Simulation summary

hydroxylated α-cristobalite SiO₂(101) (single silanols, 4.9 OH/nm²), O atom (in ClH2NOV; bonded to V; accepting 2 H bonds from O) of the adsorbed product of the step O-VOCl2* + NH3 → O-VOCl(NH2)* + HCl (earlier: VOCl3 binds at O-H and loses Cl as HCl), adsorption density 0.61 nm⁻²
functional: PBEsol ΔSCF on r2SCAN+rVV10 geometries
remark: its lab check passed, but had no case like this; the product may have lower forms
core-level O 1s binding energy (from the vacuum level of the adsorbate-free surface, calibrated to one measured line): 537.40 eV
core-level O 1s binding-energy shift (relative to the substrate's own line): -0.54 eV

antipolar Pbca phase of Hf₀.₅Zr₀.₅O₂, εxx = εyy = -1% referred to the polar phase's (011) plane, this phase's own lowest-energy orientation, one SQS realization, Hf₁₆Zr₁₆O₆₄
functional: r2SCAN+rVV10
remark: not checked against measurements
energy relative to the polar Pca21 film: -19.2 meV per formula unit

oxidative addition reaction IrCl₃ + Si₂H₆ → Ir(SiH₃)₂Cl₃ in the gas phase
functional: transition-state theory with Eckart tunneling on CCSD(T)//ωB97X-D3(BJ)
remark: the same calculation in ωB97M-V missed its lab check on rates; in ωB97M-V at 300 °C it's limited by collisions, so only an upper bound; needs a change of spin, so may be far slower; overstated, as the saddle lies below the reactants; may be far slower at low pressure; strong spin-orbit coupling is left out; its basis overbinds saddles with such heavy atoms, so the barrier is probably too low
log10 of the rate constant in cm³ molecule⁻¹ s⁻¹ (100 °C, triplet path, high-pressure limit): -9.5
log10 of the rate constant in cm³ molecule⁻¹ s⁻¹ (200 °C, triplet path, high-pressure limit): -9.5
log10 of the rate constant in cm³ molecule⁻¹ s⁻¹ (300 °C, triplet path, high-pressure limit): -9.4
log10 of the rate constant in cm³ molecule⁻¹ s⁻¹ (400 °C, triplet path, high-pressure limit): -9.4

aqueous conversion of [LaF4(OH)(H2O)2]²⁻ (capped trigonal prismatic, singlet) to [LaF4(OH)(H2O)]²⁻ (octahedral, singlet), water gained or lost referenced to the liquid
functional: ωB97M-V/SMD//B3LYP-D4 with 12 explicit outer waters and a learned potential's vibrations
remark: not checked against measurements; unsure by about 10 kJ/mol
standard Gibbs energy change at 25 °C: 12.0 kJ/mol

Ti diffusion along the coincidence interface of Cu(111) with Ti-terminated TiN(111), 4:3 coincidence cell, rotation angle 30°, TiN strained by -2.4% and -2.4%
functional: r2SCAN
remark: this method missed its lab check; an idealized interface
energy of the substitutional Ti above the most stable state of Ti there: 0.00 eV
energy of the pair of substitutional Ti and a vacancy on Cu sites above the most stable state of Ti there: 0.85 eV

dissociation of adsorbed (CH₃)₃CNH₂ into adsorbed (CH₃)₃CNH and H on Br-precovered Mo(110) (5.3 Br atoms per nm²), 1.12 nm² surface supercell
functional: harmonic transition-state theory on optB88-vdW//rev-vdW-DF2
remark: the same calculation in rev-vdW-DF2 missed its lab check on clean surfaces' barriers; the layer rearranges into a higher form than its reference, and a lower one may exist; may be too fast, as any rise to the separated fragments isn't counted
log10 of the forward rate constant in s⁻¹ (200 °C): 3.4
log10 of the forward rate constant in s⁻¹ (300 °C): 5.1
log10 of the forward rate constant in s⁻¹ (400 °C): 6.4

the reaction CoCp(CO)2(g) + 4 O3(g) → Co(s) + 7 CO2(g) + 5/2 H2(g)
functional: optB88-vdW//rev-vdW-DF2
remark: this method missed its lab check, putting depositions too far uphill
electronic reaction energy: -30.54 eV
reaction free energy with each gas at 1 bar (200 °C): -33.30 eV
reaction free energy with each gas at 1 bar (300 °C): -33.83 eV
reaction free energy with each gas at 1 bar (400 °C): -34.36 eV

reaction Si2Cl6* → 2 SiCl3* on Ni-terminated δ-Ni2Si(100) (axes b < a < c) precovered with 1.9 CH2CHCH2 per nm², 1.05 nm² surface supercell
functional: optB88-vdW//rev-vdW-DF2
remark: the same calculation in rev-vdW-DF2 missed its lab check on clean surfaces' barriers; the barrier may be too high, as the path starts above the reactants' lowest state; the layer rearranges into a higher form than its reference, and a lower one may exist
activation barrier from the adsorbed reactant: 1.40 eV
energy of the transition state relative to the gas-phase reactant: 0.23 eV

a single Ag adatom on bare wurtzite ZnO(10-10)
functional: r2SCAN+rVV10
distance to the nearest O atom (at its lowest site): 2.23 Å
height above the clean surface's outermost atom (at its lowest site): 1.69 Å
Bader charge (at its lowest site): 0.18 e
magnitude of its Hirshfeld spin moment (at its lowest site): 0.51 μB

gaseous C5F12, name: perfluoropentane
functional: binary-encounter-Bethe (BEB) theory on G0W0 levels//ωB97X-D3(BJ)
remark: not checked against measurements
electron-impact ionization rate coefficient (Maxwellian electrons, kT = 2 eV): 3.2e-17 m³/s
electron-impact ionization rate coefficient (Maxwellian electrons, kT = 3 eV): 6e-16 m³/s
electron-impact ionization rate coefficient (Maxwellian electrons, kT = 5 eV): 8e-15 m³/s
electron-impact ionization rate coefficient (Maxwellian electrons, kT = 10 eV): 7.3e-14 m³/s

initially adsorbate-free Ru(0001) slab with O added at an areal density of 11.9 nm⁻², recoil ejection of O from the surface, momentum imparted along the outward normal to the topmost atom, O, held to the surface by 3 O-Ru bonds, 0.76 nm² surface cell at 0 K
functional: RPBE on r2SCAN geometries
remark: the same calculation in r2SCAN missed its lab check on differences between elements' cohesive energies
frozen-atom removal energy (to take neutral O far away with every atom frozen): 4.60 eV

amorphous In-Ga oxide (In:Ga = 2:1), O atom (of those within 4 Å) whose 1s level changes most at an O vacancy (charge 0)
functional: r2SCAN with a full core hole
remark: such values missed their lab check; a learned potential made the glass; some sites may ionize in a larger cell; some sites aren't minima in HSE06; some sites include a lasting rearrangement of the glass
scatter (1σ) of the shift of the centroid of the O K-edge absorption (over 29 sites): 0.16 eV
shift of the centroid of the O K-edge absorption (relative to the same atom without the defect, mean over the 4 sites where it's bonded to 2 In and 1 Ga): -0.02 eV
shift of the centroid of the O K-edge absorption (relative to the same atom without the defect, mean over the 6 sites where it's bonded to 2 In and 2 Ga): -0.07 eV
shift of the centroid of the O K-edge absorption (relative to the same atom without the defect, mean over the 8 sites where it's bonded to 3 In and 1 Ga): -0.08 eV
shift of the centroid of the O K-edge absorption (relative to the same atom without the defect, mean over the 3 sites where it's bonded to 4 In): -0.15 eV
shift of the centroid of the O K-edge absorption (relative to the same atom without the defect, mean over the 5 sites where it's bonded to 1 In and 2 Ga): -0.14 eV

polar orthorhombic (Pca21) Hf₀.₅Zr₀.₅O₂ with Sn on 6.25% of the cation sites, (111) film, -2% biaxial strain, Hf₁₅Zr₁₅Sn₂O₆₄ SQS cell, homogeneous polarization switching via the tetragonal phase
functional: r2SCAN+rVV10
mean travel of the anions relative to the cations: 0.594 Å
effective charge of an anion over its travel: -1.96 e

lone Co adatom on biaxially stretched single-layer WSe₂ (1.5% tensile strain)
functional: HSE06//r2SCAN+rVV10
remark: the same calculation in r2SCAN+rVV10 missed its lab check on barriers; the adatom is metastable, as it's lower once it enters or rearranges the surface; it may sink or react before it hops
hopping diffusion barrier in the easiest direction: 0.725 eV

4H-carborundum in P6₃mc, pair made of substitutional sulfur on the carbon site and a silicon vacancy, 4H polytype, charge -2, on the Si site with 4 C at 1.88 to 1.89 Å and the C site with 4 Si at 1.88 to 1.90 Å, atom: S with 3 Si at 2.17 to 2.19 Å, part of the defect
functional: PBEsol ΔSCF on r2SCAN geometries
remark: such values missed their lab check, which had only other elements
core-level S 2p binding-energy shift (relative to S on C's site at charge +2): -2.44 eV

the aqueous cleavage of the Si-Si bond of SiH(SiH3)2-SiH3 (a cluster model of silicon) by HF, 4 further explicit waters, etchant at 1 mol/L, associative path
functional: ωB97M-V/SMD//B3LYP-D4
remark: this method missed its lab check
electronic energy of the reactant complex relative to the separated reactants: -21.9 kJ/mol
electronic energy of the first transition state relative to the separated reactants (Si-F forms and 2 H transfers): 29.4 kJ/mol
electronic energy of the intermediate relative to the separated reactants (adduct): 24.1 kJ/mol
electronic energy of the second transition state relative to the separated reactants (Si-Si breaks and H transfer): 72.6 kJ/mol
electronic energy of the product complex relative to the separated reactants: -89.5 kJ/mol